Simulation summary

formula	case	method	remark	intensity-weighted mean harmonic frequency [cm⁻¹]
α-cristobalite SiO₂(101) surface with 4.9 single silanol groups per nm²	band of the symmetric C-H stretch of CH3 bonded to Ga (2 modes per cell) at the reacting site after the step Hf-O-H* + GaMe3 → Hf-O-GaMe2* + CH4 (earlier: HfCl4 binds at O-H and loses Cl as HCl, then H2O replaces the grafted group's Cl with OH, releasing HCl (three times)), 1.6 nm² surface cell	rev-vdW-DF2	such values missed their lab check in r2SCAN+rVV10; the product may have lower forms	2945